{"compound": "Ag3Zn3Ga2", "space_group": "C2/m", "method": "r²SCAN", "L*": 89, "a*": 1, "b* (CIELAB color)": -2, "CIE 1976 a,b chroma": 2}
{"compound": "Ca2 Se3 Y1", "space_group": "Immm", "method": "r²SCAN+rVV10", "λ_dip (reflectance) [nm]": 660, "minimum reflectance of the dip [%]": 3}